Computed values

We ran LDA on Yb2Ni4As3P (Amm2) (remark: doubtful: it includes the strain energy of another functional's geometry) and found that its energy of mixing from YbNi2P2 and YbNi2As2 in the I4/mmm structure is 1.399 meV/atom.